Simulation summary

| Compound | Space group | Method | Result |
|---|---|---|---|
| MgZrPd2Al2 | P-3m1 | r2SCAN meta-GGA | colour CIELAB (L*) 74; colour CIELAB (a*) 2; colour CIELAB (b*) -4; colour CIELAB (C*) 4 |
| Cd2Fr2S3 | C2/m, #12 | r2SCAN+rVV10 | nearest neighbours (Cd–S) 2.47 Å; nearest neighbours (Fr–S) 3.43 Å |
| C4H6N4O2 | Cmcm | r2SCAN+rVV10 | hole mass (along a) 1.2 m_e; hole mass (along b) 1.8 m_e; hole mass (along c) 3.1 m_e |
| C8H10Cd2N4O10S | P-1, #2 | r2SCAN+rVV10 | elastic constant (C45) -1.6 GPa; elastic constant (C46) 0.9 GPa; elastic constant (C56) -2.6 GPa |
| BiCu2F8Li | I422, #97 | r2SCAN+U | energy above hull 31 meV/atom; density 5.62 g/cm³; formation energy with spin-orbit coupling -2.264 eV/atom |
| Tl2CdGeO4 | Pmn21 | r2SCAN+rVV10 shifted to the HSE06 gap | calculated onset above band gap 0.88 eV; onset of direct absorption at 10 per μm 3.10 eV; direct absorption at 589 nm 0.10 per μm; efficiency of an ideal solar cell 0.5 μm thick by direct absorption 6.1 % |
| BCu2InSe4 | I-4, #82 | r2SCAN meta-GGA | electrons per atom (filled shells, Cu 3d) 9.8; band centre from the valence band top (filled shells, Cu 3d) -1.80 eV; electrons per atom (filled shells, In 5s) 1.1; band centre from the valence band top (filled shells, In 5s) -6.70 eV; electrons per atom (filled shells, In 5p) 1.6; electrons per atom (filled shells, B 2p) 2.3 |
| As5Co5Ta4 | I-4, #82 | r2SCAN meta-GGA | energy above hull 0.0 meV/atom; cohesive energy 5.43 eV/atom; density 10.43 g/cm³; formation energy with spin-orbit coupling -0.440 eV/atom |
| Ag3AsO4 (silver arsenate) | P-43n, #218 | r2SCAN meta-GGA | electrons per atom (filled shells, O 2p) 5.0; band centre from the valence band top (filled shells, O 2p) -4.04 eV |
| Ga3Rh4Si | I4/mmm, #139 | r2SCAN meta-GGA | mean Bader charge (Rh) -0.68 e; mean Bader charge (Ga) 0.65 e; mean Bader charge (Si) 0.75 e |
| B2CrNb2 | P4/mbm, #127 | r2SCAN meta-GGA | plasma frequency 2.84 eV; rms Fermi velocity 3.57 ×10⁵ m/s; resistivity times mean free path 23.9 ×10⁻¹⁶ Ω m²; lowest plasma frequency 2.71 eV; highest plasma frequency 3.09 eV; resistivity times mean free path along best axis 19.5 ×10⁻¹⁶ Ω m² |
| La4PdIn3 | P4/mmm | r2SCAN meta-GGA | electrons per atom (filled shells, La 5d) 2.1; band centre from the Fermi level (filled shells, La 5d) -1.79 eV; electrons per atom (filled shells, La 4f) 0.1; band centre from the Fermi level (filled shells, La 4f) -1.30 eV; electrons per atom (filled shells, Pd 4d) 9.2; band centre from the Fermi level (filled shells, Pd 4d) -3.24 eV |
| CaGa4Pd | Pmma, #51 | r2SCAN meta-GGA | resistivity times mean free path along worst axis 18.7 ×10⁻¹⁶ Ω m² |
| Cl2IKMn | P21/m, #11 | HSE06 hybrid DFT | calculated least direct gap 5.07 eV; calculated band gap with spin-orbit coupling 4.90 eV |
| F12Na6Zn | R-3, #148 | r2SCAN meta-GGA | calculated whole band gap of the insulating spin 7.15 eV |
| GaBi (gallium bismuthide) | Fm-3m, #225 | r2SCAN+rVV10 | interband ε2 (3 eV) 4.3; interband ε2 (5 eV) 1.3 |
| GeLaRuSi2 | I4mm, #107 | r2SCAN meta-GGA | absorption of a small sphere in water (400 to 700 nm) 14 μm²/μm³; absorption of a small sphere in water (700 to 1350 nm) 4.8 μm²/μm³ |
| BeCdP4Si2 | I-4, #82 | r2SCAN meta-GGA | mean Bader basin volume (Be) 2.5 Å³; mean Bader basin volume (Cd) 19.7 Å³; mean Bader basin volume (Si) 8.9 Å³; mean Bader basin volume (P) 27.8 Å³ |
| Ti6VIr5 | Cmmm | r2SCAN meta-GGA | states at the Fermi level per eV per atom of its element (Ti 3d) 0.48; states at the Fermi level per eV per atom of its element (V 3d) 0.36; states at the Fermi level per eV per atom of its element (Ir 5d) 0.29 |
| VBr2 | P-3m1 | r2SCAN+U+rVV10 shifted to the HSE06 gap | refractive index at long wavelengths 1.97; electronic permittivity 3.87; refractive index at 589 nm 2.01; birefringence at long wavelengths 0.066; birefringence at 589 nm 0.076; Abbe number 30 |
| CCa2Co2Si2 | C2/m, #12 | r2SCAN meta-GGA | shear modulus 64.6 GPa; Young's modulus 157 GPa; Poisson ratio 0.22; density 4.04 g/cm³; hydrostatic bulk modulus 91.6 GPa; universal anisotropy index 0.34 |
| Gd2GeCl2 | P-3m1 | r2SCAN+rVV10 | mean spins with what they induce (Gd) 7 μB |
| ClOTl3 | P63/mmc, #194 | r2SCAN+rVV10 | elastic constant (C11) 47.9 GPa; elastic constant (C12) 32.8 GPa; elastic constant (C13) 14.8 GPa; elastic constant (C33) 57.3 GPa; elastic constant (C44) 4.4 GPa |
| BrI2KSr | Cmcm, #63 | r2SCAN+rVV10 | hole mass (along c) 1.3 m_e; hole mass (along b) 2.2 m_e; hole mass (along a) 3.0 m_e |
| AgCaP | P21/m, #11 | r2SCAN meta-GGA | mean Bader basin volume (Ca) 13.4 Å³; mean Bader basin volume (Ag) 20.4 Å³; mean Bader basin volume (P) 26.1 Å³ |
| Mn5Te8 | P-3m1, #164 | r2SCAN+rVV10 | resistivity times mean free path along worst axis 36.0 ×10⁻¹⁶ Ω m²; spin polarisation of current 95 % |
| As2AuNiSr2 | P-6m2, #187 | r2SCAN meta-GGA | states at the Fermi level 0.39 per eV per atom |
| AgAu2Ca2 | Immm, #71 | r2SCAN meta-GGA | mean Bader basin volume (Ca) 14.3 Å³; mean Bader basin volume (Ag) 25.9 Å³; mean Bader basin volume (Au) 31.4 Å³ |
| Cr2F8MnZn | C2/m, #12 | r2SCAN+U | mean spins with what they induce (Mn) 5 μB; mean spins with what they induce (Cr) 4 μB |
| CrF2K5O4 | Amm2, #38 | r2SCAN+U | formation energy -2.3 eV/atom |
| La2Pt4Si3Ti | P-4m2, #115 | r2SCAN meta-GGA | states at Fermi level with spin-orbit coupling 0.55 per eV per atom; cohesive energy with spin-orbit coupling 5.84 eV/atom |
| Ba4ZnSi3 | Pmm2 | r2SCAN meta-GGA | plasma frequency 1.48 eV; rms Fermi velocity 3.34 ×10⁵ m/s; resistivity times mean free path 87.0 ×10⁻¹⁶ Ω m²; lowest plasma frequency 0.53 eV; highest plasma frequency 2.18 eV; resistivity times mean free path along best axis 47.2 ×10⁻¹⁶ Ω m² |